Computed values

formula	space group	theory	remark	result
Cd$_{8}$S$_{7}$O	P3m1	vdW-DF3-opt2	-	computed band gap 0.5 eV
Sr$_{2}$CuPdCl$_{8}$	Fmmm	revTPSS	not the ground state; doubtful: it includes the strain energy of another functional's geometry	formation energy referenced to the I4/mcm phases of SrCuCl$_{4}$ and SrPdCl$_{4}$ -0.119 meV per atom